DFT results

1. (10-10) AlNiY surface (P-62m), 6.0 Å slab: r²SCAN near-Fermi-level density of states (DOS, window half-width ≈ 0.2 eV) 0.789 states/eV per atom
2. PtSSe (P2₁/m), nanosheet, thickness of 3 layers: PBE computed bandgap 0.26 eV
3. VLi₂O₂ (C2/m), neutral Li-on-vanadium antisite defect, 30 atoms/cell: PBEsol average nearest-neighbor outward relaxation at the defect site 0.022 Å, largest displacement magnitude among host-lattice atoms 0.121 Å
4. GeBiSb3Te7 (P3m1), Sn substituting for Sb (site 3 of 3), 1 in 9: rev-vdW-DF2 cell parameter a 4.314 Å, c-axis length 23.69 Å, ⟨dNN⟩ (dopant site, 6-fold coordination) 3.140 Å, change in average atomic volume -0.283 %
5. (100) Hf₄N₃ surface (I4/mmm), 11.3 Å slab: PET-OMat-S (machine-learned potential) surface energy 1.61 J m⁻²
6. Ge₃N₄ (germanium nitride) (P31c), neutral N monovacancy (site 2 of 4), germanium-rich, 28 atoms/cell: PBEsol E_f 2.62 eV
7. SnZr₂TiS₈ (C2/m): HSEsol (remark: doubtful: it includes the strain energy of another functional's geometry) mixing energy relative to TiSn₃S₈ and TiZr₃S₈ in the R-3m structure 35.01 meV per atom
8. Pb₃SnO₄ (I4mm), Cu-for-Sn substitution, substitution level 1/4: rVV10 cell parameter a 5.688 Å, c-axis length 9.934 Å, ⟨dNN⟩ (dopant site, 4-fold coordination) 1.973 Å, change in average atomic volume -0.837 %
9. Ga₂InAs₃ (P3m1), neutral Ga-on-As antisite defect (next to 3 Ga and 1 In), 24-atom cell, chemical potentials of the pure elements: LAK (remark: doubtful: it includes the strain energy of another functional's geometry) E_f 1.97 eV
10. KGaF4 (I-4m2), (100) surface, 11.2 Å film: LDA (remark: doubtful: the result may owe much to the strain of another method's geometry) computed minimum vertical band gap 4.689 eV
11. AlTaO₄ (aluminum tantalate) (C2/m), (100) surface plane, 5.8 Å slab: PBEsol mean distance to the closest neighbouring atom 1.841 Å, film thickness (nucleus to nucleus) 4.078 Å, shortest interatomic distance d_min 1.790 Å
12. Ti₃HfN₄ (R-3m), Sn-for-Ti substitution (site 2 of 2), substitution level 1/12: PBE energy of substitution 6.87 eV
13. GaIn₂AsP₂ (Cc): HSE06+D3(BJ) (remark: doubtful: it includes the strain energy of another functional's geometry) mixing energy relative to Ga₃AsP₂ and In₃AsP₂ in the Cmc21 structure 5.821 meV per atom
14. GaInTe₂ (P6₃mc), nanosheet, thickness of 2 layers: HSE03 computed minimum vertical band gap 1.514 eV
15. GaN (gallium nitride) (Cmc2₁), -1.2% biaxial strain in the (11-20) plane: PBEsol computed max. energy gap near EF 1.981 eV, computed energy gap between occupied and unoccupied states 1.981 eV [lab value: unstrained GaN (phase not stated): band gap = 3.5 eV (direct, at low temperature)]
16. 3R-tungsten disulfide (R3m), nanosheet, thickness of 2 layers: LDA computed minimum vertical band gap 1.818 eV [lab value: bulk WS2 (3R, R3m): smallest direct gap = 2.06 eV (77 K, A exciton transition energy, exciton binding not added)]
17. GeSb₂S₂Te₂ (R3m): rVV10 electron band mass 0.20 m_e
18. Al₅Cu₄Ag (Cm), neutral Cu monovacancy (next to 2 Ag, 7 Al and 3 Cu), 30-atom cell, chemical potentials of the pure elements: r²SCAN (remark: doubtful: it includes the strain energy of another functional's geometry) E_f 0.81 eV
19. MnBi (P63/mmc): PBEsol cell parameter a 4.233 Å, c-axis length 5.657 Å, mass per unit volume 9.986 g/cm³, mean distance to the closest neighbouring atom 2.824 Å, shortest interatomic distance d_min 2.824 Å [lab value: a = 4.283, c = 6.11 Å (α (low-temperature phase), 298 K), density = 8.8 g/cm³ (hexagonal)]
20. CuAu₄ (R-3m): PBE cell parameter a 2.917 Å, c-axis length 34.49 Å, mass per unit volume 16.69 g/cm³, mean distance to the closest neighbouring atom 2.776 Å, shortest interatomic distance d_min 2.682 Å
21. HfPbNP (R3m): PBE+D3(BJ) cell parameter a 3.505 Å, c-axis length 20.78 Å, mass per unit volume 9.702 g/cm³, mean distance to the closest neighbouring atom 2.442 Å, average spacing between neighboring layers 6.928 Å
22. Nb₂YLaO₈ (C2): MACE-MPA-0+D3(BJ) (machine-learned potential) E_form -3.31 eV/atom
23. NiAs-type PtBi (P63/mmc), neutral Bi vacancy, 48-atom cell, Bi-rich: PBEsol E_f 2.13 eV
24. KCNS (Pbcm), (010) surface, 16.4 Å film: r²SCAN surface energy 0.21 J m⁻²